DFT results

Crystal, Symmetry, System, Method, Remark, Result, measured
ordered YTe0.5Se0.5, P6_3/mmc, "(11-20) surface plane, 10.2 Å thick film", optPBE-vdW, -, D(E) averaged from about 0.2 eV below to about 0.2 eV above E_F 0.682 states/eV per atom, -
Cs2PbCl2At2, I4/mmm, "neutral Cl vacancy (VCl), 35 atoms/cell", r2SCAN+rVV10, -, net magnetic moment of the simulation cell (spin only) 1 μ_B; largest local magnetic moment (spin contribution) 0.143 μ_B, -
TaNb2Ag6, R-3m, -, PET-OMat-S (machine-learned potential), -, "Hill shear modulus 49.70 GPa; Young's modulus (Voigt–Reuss–Hill average) 132.4 GPa; highest Gamma-point phonon wavenumber of the calculated cell 193.7 cm⁻¹; alloy formation enthalpy from the P6/mmm parent compounds NbAg2 and TaAg2 -1.401 meV atom⁻¹; ν_H 0.332; speed of sound (longitudinal, polycrystalline) 4.301 km s⁻¹", -
Y6ZnSe5, C2/m, "neutral Se vacancy (site 3 of 3), 36-atom cell", BEEF-vdW, -, D(E) averaged from about 0.4 eV below to about 0.4 eV above E_F 0.441 states/eV per atom, -
KBa2O6I, R-3, "neutral antisite K on the Ba sublattice (KBa), 30 atoms/cell", DFT-PBEsol, -, net magnetic moment of the simulation cell (spin only) 0.939 μ_B; largest local magnetic moment (spin contribution) 0.105 μ_B, -
Sr4Mg3Al, P4/mmm, "neutral Sr vacancy (VSr) (8-fold site), pure-element reservoirs, 32-atom supercell", AM05, doubtful: it includes the strain energy of another functional's geometry, defect formation enthalpy ΔH_f 1.8 eV, -
AgNi2GaF8, Cmmm, "(100) surface plane, 10.0 Å thick film", DFT-HSE06, -, specific surface energy 0.5 J/m^2, -
KMgSbBr4Cl2, C2, -, PET-OMat-S (machine-learned potential), -, "Hill shear modulus 5.33 GPa; Young's modulus (Voigt–Reuss–Hill average) 14.12 GPa; highest Gamma-point phonon wavenumber of the calculated cell 269.5 cm⁻¹; alloy formation enthalpy from the P312 parent compounds KMgSbCl6 and KMgSbBr6 0.250 meV atom⁻¹; ν_H 0.324; speed of sound (longitudinal, polycrystalline) 2.577 km s⁻¹", -
CaRuCoSi2, I-4m2, "(100) surface plane, 12.0 Å thick film", HSEsol, doubtful: it includes the strain energy of another functional's geometry, specific surface energy 2.2 J/m^2, -
tetragonal CeC2, -, "(110) surface plane, 10.5 Å thick film", DFT-PBEsol, -, electron work function 2.7 eV, CeC2 (I4/mmm): work function = 2.49 eV
YMnNi4, F-43m, "substitutional La on the Y site (LaY), 1 out of 4", PBEsol+DMFT, -, highest long-lived on-site d-electron moment in the paramagnetic (PM) phase 3.880 μ_B; largest instantaneous d-electron local moment 3.973 μ_B, -
SrMnSi, -, "(100) film, film thickness ~10 Å, plane indexed on the ordered lattice, Ba replacing the outermost Sr atoms", DFT-HSE06, -, calculated energy band gap 0.0 eV, -
In3Al3P5Sb, P3m1, "substitutional Ge on the Al site (GeAl) (site 2 of 3), 1 out of 12", DFT-r2SCAN, -, D(E) averaged from about 0.4 eV below to about 0.4 eV above E_F 0.079 states/eV per atom, -
SrMgBiI, R-3m, "sheet, 1L nanosheet", r2SCAN+D3(BJ), -, cleavage energy 0.2 J/m^2, -
FeCo5Ni2, I4/mmm, -, DFT-PBEsol, -, ΔH_f 0.0 eV/atom, -
fergusonite-type CaMoO4, -, "substitutional Sc on the Mo site (ScMo), 1 out of 4", r2SCAN-L, doubtful: it includes the strain energy of another functional's geometry, substitution energy 3.9 eV, -
Mn3AlB4, Pmmm, "neutral B vacancy (VB) (3-fold site), pure-element reservoirs, 32-atom supercell", DFT-HSE06, doubtful: it includes the strain energy of another functional's geometry, defect formation enthalpy ΔH_f 0.3 eV, -
SrYAuSe2S, Pm, -, PET-OMAD-S (machine-learned potential), -, ΔH_f -1.5 eV/atom, -
VRu3Te6, R-3, -, AM05, -, D(E) averaged from about 0.4 eV below to about 0.4 eV above E_F 0.503 states/eV per atom, -
ScTiSi, P4/nmm, "(001) surface plane, 7.2 Å thick film", DFT-HSE06, doubtful, electron work function 3.1 eV, -
GaN, -, "(110) film, ≈8 Å thick, Ga → Sc substitution at the outermost Ga sites", HSEsol, -, ionisation energy 3.5 eV, -
Os2AlInO8, P-1, -, DFT-r2SCAN, -, ΔH_f -1.7 eV/atom, -
NaBC, P6_3/mmc, -, HISS, -, calculated energy band gap 2.1 eV, -
AcSbOSe2, P4/nmm, "sheet, 1L nanosheet", HISS, -, electron affinity χ 4.9 eV, -
SnWMoS6, Cm, -, MACE-MPA-0+D3(BJ) (machine-learned potential), -, ΔH_f -0.6 eV/atom, -
ordered Ga0.6Al0.4P, C2, "(100) surface plane, 12.9 Å thick film", HISS, doubtful: it includes the strain energy of another functional's geometry, specific surface energy 1.6 J/m^2, -
LaYSbTe, R3m, "neutral Sb vacancy (VSb), pure-element reservoirs, 28-atom supercell", PET-OMAD-S (machine-learned potential), -, defect formation enthalpy ΔH_f 2.9 eV, -
SrSnO3, C2221, "F substituting for O (site 1 of 4), 1 in 24", DFT-r2SCAN, -, average distance from the dopant site to its 2 nearest neighbors 2.251 Å; change in average atomic volume 3.390 %, -
Al2GaB3N6, P31m, -, DFT-PBEsol, -, electron band mass 0.71 m_e, -
Sr2CuO2ClI, I4mm, -, DFT-PBEsol, -, bulk modulus B 38 GPa, -
PdAl2, Pnma, "substitutional Ga on the Al site (GaAl) (10-fold site), 1 out of 16", DFT-HSE06, -, substitution energy 0.2 eV, -
Y3CuGeS7, P63, "Se substituting for S (site 2 of 3), 1 in 28", DFT-HSE06, -, substitution energy 0.4 eV, -